Calculations on a (101) slab of BaScP (P4/nmm) (d_slab = 7.8 Å) with LDA (remark: doubtful: it includes the strain energy of another functional's geometry) yield a surface energy of 1.1 J/m2.